gaseous CrO2(OH)(OiPr) (name: hydroxo(isopropoxo)dioxochromium) was studied in ωB97M-V//ωB97X-D3(BJ), where its energy change on structural relaxation of the anion after vertical electron attachment equals -0.78 eV. gaseous Cr(CO)4(NMe3) (name: tetracarbonyl(trimethylamine)chromium) was studied in ωB97M-V//ωB97X-D3(BJ), where its energy change on structural relaxation of the anion after vertical electron attachment equals -0.28 eV.